Computed values

Crystal & Space group & System & Method & Remark & Change in the fault energy per 1% of sites (estimated for a dilute random solution) [mJ/m²] \\
\hline
hafnium (Hf) & #194 & Ge on Hf's site at the I2 stacking fault on (0001) & DFT (r2SCAN) & this method missed its lab check & -24.1 \\
gold (Au) & #225 & Al on Au's site at the coherent twin boundary on (111) & r2SCAN (VASP) & this method missed its lab check & -1.2 \\